Task: estimate the transition-state theory with Eckart tunneling on ωB97M-V//ωB97X-D3(BJ) result for the gas-phase protolysis RuCp2 + HI → RuCpI + CpH (remark: this method missed its lab check on rates).
Answer: decadic logarithm of the reaction rate constant in cm³ per molecule per second at 100 °C in the high-pressure limit -30.8, decadic logarithm of the reaction rate constant in cm³ per molecule per second at 200 °C in the high-pressure limit -26.9, decadic logarithm of the reaction rate constant in cm³ per molecule per second at 300 °C in the high-pressure limit -24.4 and decadic logarithm of the reaction rate constant in cm³ per molecule per second at 400 °C in the high-pressure limit -22.7

Q: What does transition-state theory with Eckart tunneling on PW6B95-D3(BJ)//ωB97X-D3(BJ) give for the gas-phase reaction Si(CH3)3(N(CH3)2) + Si(OH)2(OSiH3)2 → Si(CH3)3(OSi(OH)(OSiH3)2) + HN(CH3)2 (second reactant: a molecular model of a geminal silanol; surface modeled: silica) (remark: not checked against measurements)?
A: The decadic logarithm of the reaction rate constant in cm³ per molecule per second at 100 °C in the high-pressure limit is -21.3, the decadic logarithm of the reaction rate constant in cm³ per molecule per second at 200 °C in the high-pressure limit is -20.6, the decadic logarithm of the reaction rate constant in cm³ per molecule per second at 300 °C in the high-pressure limit is -20.1 and the decadic logarithm of the reaction rate constant in cm³ per molecule per second at 400 °C in the high-pressure limit is -19.8.

Q: What does transition-state theory with Eckart tunneling on ωB97M-V//ωB97X-D3(BJ) give for the gas-phase oxidative addition CuCl + CH4 → CuH(CH3)Cl (remark: this method missed its lab check on rates; needs a change of spin, so may be far slower; may be far slower at low pressure; a path in another spin may be far faster)?
A: The triplet-channel log₁₀[k∞(100 °C)/(cm³ molecule⁻¹ s⁻¹)] is -60.1, the triplet-channel log₁₀[k∞(200 °C)/(cm³ molecule⁻¹ s⁻¹)] is -49.7, the triplet-channel log₁₀[k∞(300 °C)/(cm³ molecule⁻¹ s⁻¹)] is -42.7 and the triplet-channel log₁₀[k∞(400 °C)/(cm³ molecule⁻¹ s⁻¹)] is -37.8.

Q: What does transition-state theory with Eckart tunneling on PW6B95-D3(BJ)//ωB97X-D3(BJ) give for the vapor-phase conversion of RhCl(PF3)2 into Rh(NH2)2Cl(PF3)2 via N2H4 oxidative addition (remark: the same calculation in ωB97M-V missed its lab check on rates; spin-contaminated; needs a change of spin, so may be far slower; may be far slower at low pressure; the pair may be trapped as a complex)?
A: The log10 k (k in cm³ molecule⁻¹ s⁻¹, 100 °C, singlet path, high-pressure limit) is -22.9, the log10 k (k in cm³ molecule⁻¹ s⁻¹, 200 °C, singlet path, high-pressure limit) is -21.2, the log10 k (k in cm³ molecule⁻¹ s⁻¹, 300 °C, singlet path, high-pressure limit) is -20.0 and the log10 k (k in cm³ molecule⁻¹ s⁻¹, 400 °C, singlet path, high-pressure limit) is -19.1.